DFT results

BaSrZrSnO6 (#47) by PBEsol (remark: doubtful: the cell and its end members may not have kept one structure) → E_mix (ref. Ba2ZrSnO6 and Sr2ZrSnO6, both P4/mmm) 0.947 meV atom⁻¹
Ba3SrZr2Sn2O12 (I4mm) by PBE0+D3(BJ) (remark: doubtful: it includes the strain energy of another functional's geometry) → E_mix (ref. Ba2ZrSnO6 and Sr2ZrSnO6, both P4/mmm) 0.591 meV atom⁻¹